DFT results

monoclinic Au3InGaSn (P2_1/m, no. 11), neutral Sn-on-Ga antisite (SnGa), 24-atom supercell by HSE06 => electronic density of states near the Fermi level (within about 0.4 eV) 0.296 states/eV per atom